formula; space group; system; theory; result
cubic OsAl; Pm-3m, #221; Fe replacing Al (Fe_Al); r²SCAN; "Bader charge on Fe 0.62 e; Fe site moment, m(Fe) 2.58 Bohr magnetons; relaxation volume -1.3 Å3; d_min(Fe-Os) 2.56 angstrom; d_min(Fe-Al) 3.01 angstrom"
cubic InP; F-43m, #216; substitutional Fe solute on the In site at a coherent (111) twin boundary, rotational twin, charge state 0; r2SCAN (VASP); "iron Bader net charge at the nearest site to the fault plane 0.9 e; minimum Fe–P separation for the site nearest the fault plane 2.373 angstrom; off-center displacement of Fe at the site closest to the fault plane 0.01 angstrom; Q_Bader(Fe), far from the fault 0.9 e; shortest Fe–P bond length far from the fault 2.375 angstrom; distance of the Fe atom from its ideal site in the bulk-like region far from the fault 0.01 angstrom"